DFT results

Q: What does LAK on r2SCAN geometries give for an O atom (bonded to 3 In and 1 Zn; 3.95 Å from the defect) at interstitial H (charge -1; as a hydroxyl; nearest metals Ga at 2.5 Å, In at 2.7 Å, In at 2.9 Å, In at 2.9 Å and Zn at 3.0 Å) in amorphous InGaZnO4 (remark: such values missed their lab check; a learned potential made the glass; it may ionize in a larger cell; metals trap two of the electrons, and in HSE06 such forms are almost never as stable as charge +1; includes a lasting rearrangement of the glass)?
A: The nuclear quadrupole coupling constant C_Q of ¹⁷O is 2.32 MHz.